* substitutional Fe on the Ti site at the 180° domain wall lying in the (100) plane of tetragonal PbTiO₃, strained to match SrTiO₃ in a and b, defect carrying charge -1 at (0.5, 0.5, 0.5) in units of the non-polar parent's lattice vectors, sheet density of one defect per 65 Å² of wall, wall translated with a flat profile: HSE06 on r²SCAN+rVV10 geometries (remark: not checked against measurements; uncorrected for its images' field, which can attract the wall; may not be converged with the cell's length) ΔE‡ of the domain-wall step through the defect, easier direction 0.270 eV, activation energy for the domain wall to step through the defect (harder direction) 0.272 eV, overall energy barrier for the domain wall to pass the defect, easier direction 0.479 eV, E_a for domain-wall motion past the defect (overall, hard direction) 0.481 eV
* SiH₃N(C(CH₃)(NCH(CH₃)₂))(CH(CH₃)₂)* on Ni/Si-terminated NiSi(111): detailed balance with unit sticking on rev-vdW-DF2 (remark: this method missed its lab check on binding energies) log10 of the desorption rate constant in s⁻¹ at 200 °C 6.0, log10 of the desorption rate constant in s⁻¹ at 300 °C 8.4, log10 of the desorption rate constant in s⁻¹ at 400 °C 10.0
* AlN (wurtzite), La content 8.33% of cation sites, (0001) film, equibiaxial strain -2%, one SQS realization, cell contents Al₄₄La₄N₄₈: r²SCAN+rVV10 effective coordination number of Al 4.0, mean bond length at Al sites 1.886 Å, effective coordination number of La 4.0, mean bond length at La sites 2.290 Å, effective coordination number of N 3.7, mean bond length at N sites 1.890 Å
* gaseous HfF3(NH3), name: amminetrifluorohafnium: ωB97M-V//ωB97X-D3(BJ) Hf-centred 6s character of the orbital holding the additional electron in the structurally relaxed anion 46 %, Hf-centred 5d character of the orbital holding the additional electron in the structurally relaxed anion 41 %, share of the attached electron's orbital in the relaxed anion not accounted for by the isolated atoms' occupied shells 8 %, r_rms of the extra electron's orbital in the relaxed anion 2.4 Å
* unsupported 5-cation-layer Hf₀.₅Zr₀.₅O₂ (111) slab cleaved from the monoclinic P21/c phase, hafnium and zirconium occupying alternate planes, 5 H₂O added to each face of the 49 Å² cell: r²SCAN+rVV10 (remark: not checked against measurements; some molecules are loosely bound and turn easily; sensitive to the arrangement of H) effective coordination number in cation layer 1, counted from the surface with the higher vacuum level 6.7, effective coordination number in cation layer 2, counted from the surface with the higher vacuum level 6.7, effective coordination number in cation layer 3, counted from the surface with the higher vacuum level 6.7, effective coordination number in cation layer 4, counted from the surface with the higher vacuum level 6.7, effective coordination number in cation layer 5, counted from the surface with the higher vacuum level 6.8
* gas-phase ligand exchange SiH2I2 + SiH2Cl2 → SiH2ClI + SiH2ClI: CCSD(T)//ωB97X-D3(BJ) (remark: not checked against measurements) molar reaction enthalpy Δ_rH at T = 298 K 4.3 kJ/mol
* the gas-phase dissociative electron attachment e⁻ + MgCl(NHMe) → Mg(NHMe)⁻ + Cl: PBE0-D3(BJ)//ωB97X-D3(BJ) (remark: not checked against measurements) thermodynamic threshold energy at 0 K 3.67 eV
* a-Al₂O₃ with 7.2 F/nm², reaction AlH3* → Al vacancy + AlH3(g) at a top Al atom (originally bonded to 2 O and 2 F), lateral cell area of 1.11 nm²: r²SCAN+rVV10 (remark: not checked against measurements; a state may be metastable; one patch of a glass that a learned potential made; the surface is metastable, as it has a lower form) energy cost of releasing the etch product from the surface into the gas phase 2.02 eV
* GaN:Si (P63mc, [Si] = 1.2×10²¹ cm⁻³, 2.78% of Ga sites), periodic neutral impurities, r2SCAN lattice of the undoped host, spin-orbit coupling neglected: LAK on r²SCAN geometries (remark: not checked against measurements) host-core-aligned shift of the valence band maximum (VBM) with doping -0.046 eV, retained spectral weight at the valence band maximum (VBM) 93 %, atom-projected weight of Si at the valence band edge E_V 0.2 %, E_C(doped) − E_C(undoped) with the host cores aligned -0.070 eV, conduction-band-edge spectral weight after doping 99 %, proportion of the CBM wavefunction residing on Si 0.9 %
* β-Si₃N₄(0001) with surface group densities of 6.0 nm⁻² for NH₂ and 6.0 nm⁻² for NH, etch step (*N)2(*NH)SiH + H2O(g) → (*N)2(*NH)Si(OH) + H2(g) (H2O replacing H), periodic slab with a lateral area of 1.50 nm²: transition-state theory on r²SCAN+rVV10 (remark: this method missed its lab check on barriers) base-10 logarithm of the reaction rate in s⁻¹ per unoccupied site, starting from the gaseous reactant at 1 Torr and 25 °C -22.2, base-10 logarithm of the reaction rate in s⁻¹ per unoccupied site, starting from the gaseous reactant at 1 Torr and 250 °C -11.7, base-10 logarithm of the reaction rate in s⁻¹ per unoccupied site, starting from the gaseous reactant at 1 Torr and 600 °C -6.0, common logarithm of the rate coefficient in s⁻¹ for crossing the barrier from the adsorbed state at 25 °C -20.8, common logarithm of the rate coefficient in s⁻¹ for crossing the barrier from the adsorbed state at 250 °C -6.3, common logarithm of the rate coefficient in s⁻¹ for crossing the barrier from the adsorbed state at 600 °C 1.4
* SrPtSi (space group P2₁3), at the r2SCAN equilibrium geometry: r²SCAN + SOC + Boltzmann transport with a constant mean free path (remark: the same calculation in r2SCAN missed its lab check) weak-field ordinary Hall coefficient at 295 K 10.9 ×10⁻¹⁰ m³/C
* InGaZnO₄ (space group P2/m), Ga_{Zn}-v_{O}, cation-ordered structure, O site coordinated by 3 In + 1 Zn, average distance 2.12 Å, total magnetic moment 1 μB for q = +2 and 0 μB for q = +1, metastable configuration for q = +1: HSE06 (remark: one charge is never the lowest (negative U); the pair isn't bound at some charges) (2+/+) charge transition level above the VBM 2.09 eV, (2+/+) charge transition level below the CBM 0.93 eV
* helium–zirconium neutral-atom pair in isolation, spin treatment: unrestricted, state: lowest found: scalar-relativistic CCSD(T) (remark: unlike r2SCAN's) net number of unpaired electrons at 1.2 Å 2, net number of unpaired electrons at 1.3 Å 2, net number of unpaired electrons at 1.4 Å 2, net number of unpaired electrons at 1.5 Å 2, net number of unpaired electrons at 1.6 Å 2, net number of unpaired electrons at 1.8 Å 2
* Si, As_{Si}-Zn_{Si}, charge 0, spin 1/2, about Cs symmetry, nucleus: Si with 4 Si at 2.35 to 2.36 Å, 3.81 Å from the atom with the most spin, mean of 2 alike, the lower in isotropic coupling's size of 2 such: r²SCAN on HSE06 geometries (remark: the isotropic part lacks core polarization) isotropic part of the ²⁹Si hyperfine tensor -6.79 MHz, axial component b of the ²⁹Si hyperfine tensor (A∥ = a + 2b) -2.42 MHz
* the reaction MoCp2Cl2* + O* → Mo(cyclo[CCHCHCHCH])CpCl2* + OH* on Mo(110): rev-vdW-DF2 (remark: this method missed its lab check; the path may rise further; the barrier may be far too high, as the path may not begin at the reactant's lowest pose; only an estimate, as no saddle converged; further bonds break past the saddle) activation barrier from reactants adsorbed at infinite separation 0.85 eV
* MoSi₂ (space group I4/mmm), v_{Si} (q = 0) defect: RPBE on r²SCAN geometries (remark: not checked against measurements; may not be converged with the cell's size) formation energy with μ_Si = E_bulk(Si) 2.15 eV